Calculated properties

According to HSE06, LiSbO3 [Pnna] has a calculated band gap of 4.38 eV.